When the reaction Ta(NMe2)5 → Ta(NMe2)4* + NMe2* (Ta(NMe2)5 = pentakis(dimethylamido)tantalum) at a full inhibitor layer of (dimethylamino)trimethylsilane (bound by SiMe3(NMe2) → SiC5H14N* + ½ H2; 1.9 per nm²) on Ru(0001) (clean surface) (cell footprint 1.57 nm², gas pressure set to 10 Pa) is calculated with transition-state theory on r2SCAN+rVV10 (remark: not checked against measurements; a product has no bond to the surface, and might desorb; the inhibitors move aside, over an unknown barrier; the product can fall back, so it assumes a further step that takes 1 s; with estimated vibrations), the log10 of the net turnover frequency in s⁻¹ at 150 °C, neglecting competing reactions is -28.8, the log10 of the net turnover frequency in s⁻¹ at 250 °C, neglecting competing reactions is -24.6 and the log10 of the net turnover frequency in s⁻¹ at 350 °C, neglecting competing reactions is -22.3.

When the B-O bond-breaking step in the etching of borosilicate glass by aqueous HF + H$_3$O⁺ (cluster model B(OH)$_2$-OSi(OH)$_3$) (associative route in 1 M pre-associated etchant with 3 extra explicit solvent waters, an alternative to the lowest-lying route located) is calculated with ωB97M-V/SMD//B3LYP-D4 (remark: this method missed its lab check), the largest free energy barrier at 25 °C measured from the reactants or any preceding minimum is 46.7 kJ/mol.